HSE06 run on rhombohedral Ca3In3MgSr [R3m], R3m order with 50% unlike pairs finished: computed E_gap = 0.0 eV